Computed values

rev-vdW-DF2 predicts that the elementary step CNH2* + * → CNH* + H* on Ru(10-11) (remark: not checked against measurements) has a reaction energy (each species adsorbed separately) of -0.20 eV. PBE0-D3(BJ) on r2SCAN+rVV10 geometries predicts that the reaction P-O + H2O → P-OH + H-O of one molecule with one P-O bond in phosphorus-doped oxide (PSG) with 1 P per 8 Si (Si32P4O74 cell) (lowest found in a search over such bonds) (remark: the same calculation in r2SCAN+rVV10 missed its lab check on reaction energies; the glass is a bond-switching model) has a reaction energy (from the free gas and the empty glass, negative if favourable) of -0.76 eV. rev-vdW-DF2 gives the reaction CO* → C* + O* on Sc/Si-terminated ScSi(010) (axes c < a < b) (remark: not checked against measurements; the program warned about an electronic state) a reaction energy (each species adsorbed separately) of -0.41 eV. rev-vdW-DF2//r2SCAN+rVV10 gives the reaction O-[C4H12NSi]* + Hf(NEtMe)4 → O-Hf(NEtMe)3* + [C4H12NSi]NEtMe (Hf(NEtMe)4 = tetrakis(ethylmethylamido)hafnium) at a full inhibitor layer of bis(dimethylamino)dimethylsilane (bound by SiMe2(NMe2)2 + H* → SiC4H12N* + C2H7N; 2.1 per nm²) on amorphous SiO2 with 4.1 OH per nm² (1.45 nm² cell) (remark: not checked against measurements; one patch of a glass that a learned potential made; the slab has a lower form) a reaction energy (from the separated reactants to the adsorbed products) of 0.54 eV. optB88-vdW//rev-vdW-DF2 predicts that the surface reaction Al(acac)(ads) → Al(ads) + acac(ads) on Mo(110) (acac: acetylacetonate) (remark: this method puts whole depositions too far uphill) has a reaction energy (each species adsorbed separately) of 0.13 eV. RPBE//rev-vdW-DF2 predicts that the reaction CH3CHC* → CH2CHC* + H* on Ni(111) (remark: not checked against measurements) has a reaction energy (each species adsorbed separately) of 0.43 eV. rev-vdW-DF2 predicts that the reaction CH2* → CH* + H* on Al-terminated γ-TiAl(110) (remark: not checked against measurements) has a reaction energy (each species adsorbed separately) of -0.37 eV. optB88-vdW//r2SCAN+rVV10 predicts that the reaction RuO4 → RuO3* + O* at a full inhibitor layer of acetylacetone (enol) (bound by Hacac → C5H7O2* + ½ H2; 3.4 per nm²) on bare TiN(100) (1.78 nm² cell) (remark: not checked against measurements) has a reaction energy (from the separated reactants to the adsorbed products) of -2.73 eV. RPBE//rev-vdW-DF2 gives the reaction cyclo[C(CH2CH3)CH2CH2CHCH]* → EtCpH* + H* on Si-terminated CoSi2(111) (EtCpH: 1-ethylcyclopentadiene) (remark: not checked against measurements) a reaction energy (each species adsorbed separately) of 0.61 eV. RPBE//rev-vdW-DF2 predicts that the reaction WI2* → WI* + I* on Si-terminated tetragonal WSi2(112) (remark: this method puts whole depositions too far uphill) has a reaction energy (each species adsorbed separately) of -0.27 eV. RPBE//r2SCAN+rVV10 predicts that the ligand transfer F* + TiCl4 → Cl* + TiFCl3, which hands Cl to a top Al atom (originally bonded to 5 F) on α-AlF3(01-12) at its fivefold site (1.92 nm² cell) (remark: not checked against measurements; the ligand ends on another atom) has a reaction energy (from the separated reactants to the separated products) of 0.17 eV and a desorption energy of the gaseous product of -1.06 eV. RPBE//rev-vdW-DF2 gives the reaction CH3C* → CH2C* + H* on Si-terminated hexagonal MoSi2(10-11) (remark: not checked against measurements) a reaction energy (each species adsorbed separately) of -0.04 eV.